r2SCAN+rVV10 gives cubic Fr$_2$NaScBr$_6$ (#225) an electric field gradient V$_{zz}$ at Fr of 0.00 ×10²¹ V/m², an electric field gradient V$_{zz}$ at Na of 0.00 ×10²¹ V/m², an electric field gradient V$_{zz}$ at Sc of 0.00 ×10²¹ V/m², an electric field gradient V$_{zz}$ at Br of 13.0 ×10²¹ V/m², an EFG asymmetry parameter η at the Br site of 0.00 and an unsigned quadrupole coupling constant (QCC) of Br of 97.1 MHz.
r2SCAN+rVV10 gives TlBiIn2I6 (R3) an electric field gradient V$_{zz}$ at Tl of 4.64 ×10²¹ V/m², an EFG asymmetry parameter η at the Tl site of 0.00, an electric field gradient V$_{zz}$ at Bi of -0.82 ×10²¹ V/m², an EFG asymmetry parameter η at the Bi site of 0.00, an unsigned quadrupole coupling constant (QCC) of Bi of 8.34 MHz and a highest ν$_{NQR}$(Bi) of 1.39 MHz.